DFT results

r²SCAN (VASP) predicts that the Na interstitial at the (6,2) double Shockley stacking fault on the (0001) plane in SiC (No. 186) (4H polytype, Zhdanov notation read toward the Si face, charge state +1, relative to its most stable bulk site on the lower-energy side of the polar fault) (remark: not checked against measurements; uncertain by about 0.01 eV from the potential step across the fault) has an E$_{site}$ (0.3 Å from the fault midplane toward the cation face, neighbors: 4 C) of 1.529 eV, a site energy at 0.3 Å from the fault center toward the anion face, next to 4 Si and 6 C of 1.908 eV, a site energy at 2.2 Å from the fault center toward the anion face, next to 4 C of 1.463 eV, a site energy at 2.2 Å from the fault center toward the cation face, next to 4 Si and 6 C of 1.976 eV, an E$_{site}$ (2.8 Å from the fault midplane toward the cation face, neighbors: 4 C) of 1.595 eV and a site energy at 2.8 Å from the fault center toward the anion face, next to 4 Si and 6 C of 1.843 eV.
HSE06 on r²SCAN geometries (VASP) predicts that Ge-site Te at the (111) ESF in Ge (No. 227) (charge state 0, relative to its bulk site) (remark: not checked against measurements; the reference site may not be converged; a lower structure may be missing) has a site energy at 1.2 Å from the fault center (cubic stacking) of -0.386 eV, an E$_{site}$ at d = 2.0 Å from the fault center (hexagonal layer) of -0.180 eV and a site energy at 5.3 Å from the fault center (cubic stacking) of -0.381 eV.
HSE06 on r²SCAN geometries (VASP) gives Sn substituting for As at the (110) antiphase boundary in GaAs (No. 216) (laterally shifted from the ideal geometry, q = -1, referenced to the corresponding bulk site) (remark: not checked against measurements; the reference site may not be converged) a site energy at 1.1 Å from the fault center with 1 As and 3 Ga neighbors of -0.543 eV and a relative energy of the site adjacent to 4 gallium atoms at a distance of 3.0 Å from the middle of the fault of 0.085 eV.